Simulation summary

compound, space group, method, computed energy gap [eV]
Cd3(BO3)2, R-3c, r²SCAN, 2.23